Task: estimate the r²SCAN with semicore states result for a Ga atom (bonded to 4 O at 1.83 to 1.86 Å) (the 2nd highest in coupling of 3 such) in amorphous indium gallium zinc oxide with an atomic ratio of In:Ga:Zn = 2:2:1 (sample 8, generated by quenching, no defect introduced) (remark: such values missed their lab check; a learned potential made the glass).
Answer: ⁷¹Ga quadrupole coupling constant (C_Q) 7.1 MHz

Task: estimate the HSE06 on r²SCAN geometries result for a Ga atom (bonded to 5 O; to 4 O without the defect; 2.41 Å from the defect) at interstitial H (charge -1; as a hydroxyl; nearest metals Ga at 2.3 Å, Ga at 2.4 Å, Ga at 2.4 Å, Ga at 2.9 Å and Ga at 3.0 Å) in gallium zinc oxide (amorphous, 5 Ga per 1 Zn) (remark: such values missed their lab check; a learned potential made the glass; metals trap two of the electrons, and in HSE06 such forms are almost never as stable as charge +1).
Answer: ⁷¹Ga quadrupole coupling constant (C_Q) 9.5 MHz

Task: estimate the HSE06 on r²SCAN geometries result for a Ga atom (bonded to 4 O; 3.80 Å from the defect) at an O vacancy (charge +2; the missing O was bonded to 4 Ga; nearest metals Ga at 2.1 Å, Ga at 2.2 Å, Ga at 2.3 Å, Ga at 2.4 Å and Ga at 3.3 Å) in amorphous Ga2O3 (remark: such values missed their lab check; a learned potential made the glass).
Answer: ⁷¹Ga quadrupole coupling constant (C_Q) 24.5 MHz

Q: What does HSE06 on r²SCAN geometries give for a Ga atom (bonded to 4 O; 3.57 Å from the defect) at interstitial H (charge -1; as a hydroxyl; nearest metals Ga at 2.4 Å, Zn at 2.5 Å, Ga at 3.1 Å, Ga at 3.6 Å and Zn at 3.6 Å) in amorphous InGaZnO4 of low density (5.24 g/cm³) (remark: such values missed their lab check; a learned potential made the glass; it may ionize in a larger cell; metals trap two of the electrons, and in HSE06 such forms are almost never as stable as charge +1; includes a lasting rearrangement of the glass)?
A: The ⁷¹Ga quadrupole coupling constant (C_Q) is 19.8 MHz.

Q: What does LAK on r²SCAN geometries give for a Ga atom (bonded to 4 O; 3.36 Å from the defect) at interstitial H (charge -1; as a hydroxyl; nearest metals Ga at 2.4 Å, In at 2.6 Å, Zn at 2.9 Å, Ga at 3.1 Å and Ga at 3.3 Å) in amorphous indium gallium zinc oxide with an atomic ratio of In:Ga:Zn = 1:1:2 (remark: such values missed their lab check; a learned potential made the glass; metals trap two of the electrons, and in HSE06 such forms are almost never as stable as charge +1; includes a lasting rearrangement of the glass; the sign means little, as η is near 1)?
A: The ⁷¹Ga quadrupole coupling constant (C_Q) is -7.8 MHz.

Q: What does DFT-r2SCAN give for a Ga atom (bonded to 4 O at 1.83 to 1.90 Å) (the higher in coupling of 2 such) in amorphous indium gallium zinc oxide with an atomic ratio of In:Ga:Zn = 2:1:1 (sample 7, generated by quenching, no defect introduced) (remark: such values missed their lab check; a learned potential made the glass)?
A: The ⁷¹Ga quadrupole coupling constant (C_Q) is 19.2 MHz and the asymmetry parameter η of the electric field gradient tensor is 0.64.

Task: estimate the r²SCAN with semicore states result for a Ga atom (bonded to 4 O at 1.81 to 1.93 Å) in indium gallium oxide (amorphous, 1 In per 1 Ga) (sample 3, generated by quenching, no defect introduced) (remark: such values missed their lab check; a learned potential made the glass).
Answer: ⁷¹Ga quadrupole coupling constant (C_Q) -20.0 MHz

Task: estimate the HSE06 on r²SCAN geometries result for a Ga atom (bonded to 4 O at 1.80 to 1.87 Å) in amorphous In-Ga-Zn oxide (In:Ga:Zn = 1:2:1) (defect-free, quenched sample 1) (remark: such values missed their lab check; a learned potential made the glass).
Answer: ⁷¹Ga quadrupole coupling constant (C_Q) 30.5 MHz

Task: estimate the DFT-r2SCAN result for a Ga atom (bonded to 5 O at 1.83 to 2.00 Å) in indium gallium oxide (amorphous, 1 In per 2 Ga) (sample 1, generated by quenching, no defect introduced) (remark: such values missed their lab check; a learned potential made the glass).
Answer: ⁷¹Ga quadrupole coupling constant (C_Q) -17.6 MHz and asymmetry parameter η of the electric field gradient tensor 0.55

Task: estimate the HSE06 on r²SCAN geometries result for a Ga atom (bonded to 4 O; 3.65 Å from the defect) at an O vacancy holding one H (charge +1; as H on metal; the missing O was bonded to 1 Ga and 3 Zn; nearest metals Zn at 1.5 Å, Zn at 2.1 Å, Zn at 2.1 Å, Ga at 2.4 Å and Zn at 3.4 Å) in gallium zinc oxide (amorphous, 1 Ga per 5 Zn) (remark: such values missed their lab check; a learned potential made the glass; the sign means little, as η is near 1).
Answer: ⁷¹Ga quadrupole coupling constant (C_Q) 5.9 MHz

Q: What does DFT-r2SCAN give for a Ga atom (bonded to 4 O; 2.92 Å from the defect) at an O vacancy (charge 0; the missing O was bonded to 1 Ga and 2 Zn; nearest metals Ga at 1.5 Å, Zn at 1.6 Å, Zn at 2.6 Å, Ga at 2.9 Å and Zn at 3.7 Å) in amorphous indium gallium zinc oxide with an atomic ratio of In:Ga:Zn = 1:3:6 (remark: such values missed their lab check; a learned potential made the glass; includes a lasting rearrangement of the glass)?
A: The ⁷¹Ga quadrupole coupling constant (C_Q) is 14.5 MHz and the asymmetry parameter η of the electric field gradient tensor is 0.41.

Task: estimate the DFT-r2SCAN result for a Ga atom (neighbours O at 1.89, 1.95, 1.96 and 2.00 Å; H at 1.69 Å; nearest metal In at 2.96 Å; 1.69 Å from the defect) at an O vacancy holding two H (charge 0; as two H on metals; the missing O was bonded to 2 In, 1 Ga and 1 Zn; nearest metals Zn at 1.9 Å, In at 2.2 Å, Ga at 2.3 Å, In at 2.6 Å and Zn at 3.1 Å) in amorphous indium gallium zinc oxide with an atomic ratio of In:Ga:Zn = 2:1:2 (remark: such values missed their lab check; a learned potential made the glass; includes a lasting rearrangement of the glass).
Answer: ⁷¹Ga quadrupole coupling constant (C_Q) 20.8 MHz and asymmetry parameter η of the electric field gradient tensor 0.12